* cubic yttrium(III) oxide (Ia-3, cubic), Ni-for-Y substitution (NiY), in its lowest form at each charge: HSEsol (remark: not checked against measurements) (+1/0) defect level above the top of the valence band 1.28 eV, pressure coefficient of the (+1/0) charge transition level with respect to the valence band edge 34 meV/GPa, pressure coefficient of EC − ε(+1/0) -7 meV/GPa
* O-deficient Sn-doped monoclinic HfO2 (P21/c), 3.12% of cations replaced by Sn and 1.56% of O sites vacant without charge compensation, stress-free, one quasi-random Hf31SnO63 cell: PBEsol (remark: not checked against measurements) energy relative to the polar orthorhombic Pca2_1 phase -47.5 meV per formula unit
* monoclinic HfO2 (P21/c), Sr on Hf's site next to interstitial H, net spin 1 μB at charge -2 and 0 μB at charge -3: HISS (remark: one charge is never the lowest (negative U); the pair isn't bound at some charges; one vibration describes it poorly; such barriers missed their lab check, and real ones can be far lower) classical electron capture barrier at charge -2 from the configuration coordinate diagram 0.11 eV, Marcus electron-capture barrier, q = -2 0.13 eV
* gaseous Zn(NEtMe), name: (ethylmethylamido)zinc: ωB97M-V without VV10//ωB97X-D3(BJ) μ_tot 0.39 D
* In-Ga-Zn oxide (amorphous, 5:1:3 metal atomic ratio), Zn atom (bonded to 4 O; 3.20 Å from the defect) at an O vacancy holding one H (charge -1; as H on metal; the missing O was bonded to 3 In and 1 Zn; nearest metals In at 1.7 Å, Zn at 2.1 Å, In at 2.5 Å, In at 2.6 Å and In at 3.4 Å): r2SCAN (remark: such values missed their lab check; a learned potential made the glass; it may ionize in a larger cell; metals trap two of the electrons, and in HSE06 such forms are almost never as stable as charge +1) ⁶⁷Zn quadrupole coupling constant (C_Q) 17.6 MHz, EFG tensor asymmetry 0.62
* (101) face of alpha-cristobalite SiO2 carrying 4.9 hydroxyls per square nanometre as single silanols, surface O atom (bonded to H and Si, and to Hf of the adsorbate; level with the adsorbate-free surface's top heavy atom) beside the adsorbed product of the step O-Hf(NEt2)3* → O-HfH(NEt2)2* + EtN=CHMe (earlier: Hf(NEt2)4 binds at O-H and loses NEt2 as HNEt2), coverage 0.61 per nm²: HSE06 ΔSCF on r2SCAN+rVV10 geometries (remark: its lab check passed, but had no case like this; the product may have lower forms) O 1s XPS peak position on a binding-energy scale zeroed at the adsorbate-free surface's vacuum level and calibrated with one measured line 538.86 eV, O 1s BE shift from the substrate signal 0.91 eV
* H-terminated Si(001)-(2×1), reaction SiHCl(g) + H* → SiH2Cl* (insertion in a surface bond) at a surface Si atom, 2.36 nm² cell: ωB97M-V//r2SCAN+rVV10 with a CCSD(T) cluster correction (remark: not checked against measurements) activation energy from the adsorbed state 0.24 eV, ΔE‡ measured from the infinitely separated reactants -0.45 eV, reverse barrier 1.89 eV
* the gas-phase reaction AsH2(vinyl) → AsH2 + vinyl: ωB97M-V//PBE0-D3(BJ) (remark: not checked against measurements) bond dissociation energy at 298 K (as an enthalpy) 296.6 kJ/mol, reaction Gibbs energy, ΔrG, at T = 298 K and p = 1 bar 247 kJ/mol, reaction Gibbs energy, ΔrG, at T = 500 K and p = 1 bar 214 kJ/mol, reaction Gibbs energy, ΔrG, at T = 700 K and p = 1 bar 180 kJ/mol
* hexagonal Nb5Ga4 (P63/mcm, hexagonal), r2SCAN structure: r2SCAN+SOC + Boltzmann transport with a constant relaxation time (remark: the same calculation in r2SCAN missed its lab check on Hall coefficients for a constant mean free path; the mean Hall coefficient's sign depends on the scattering that is assumed) ordinary low-field Hall coefficient RH for B ∥ a at 295 K (negative for electrons) 3.53 ×10⁻¹⁰ m³/C, weak-field ordinary Hall constant at 295 K for a c-axis field (positive if hole-like) -9.03 ×10⁻¹⁰ m³/C, ordinary RH at 295 K (low-field limit, directional average, negative if electron-like) -0.658 ×10⁻¹⁰ m³/C
* gaseous TaH3⁺, doublet, cation of: tantalum trihydride: ωB97X-D3(BJ) zero point energy (ZPE) 0.500 eV
* clean RuAl(110) slab, surface Al atom (bonded to 6 Ru and 2 Al, and to F of the adsorbate; 0.2 Å above the adsorbate-free surface's top heavy atom; one of 2 alike) beside intact adsorbed SiF4, coverage 1.00 per nm²: RPBE ΔSCF on r2SCAN+rVV10 geometries (remark: its lab check passed, but had no case like this; partly dissociated, with a bond stretched by over 18%; at best metastable, as a reacted form is lower) Al 2p3/2 BE shift from the substrate signal 0.74 eV
* gas-phase dissociation Hacnac⁺ → CH3NHC(CH3)CHCO⁺ + CH3, parent molecule: 4-methylamino-3-penten-2-one: ωB97M-V//ωB97X-D3(BJ) (remark: not checked against measurements) dissociation energy at 0 K 1.50 eV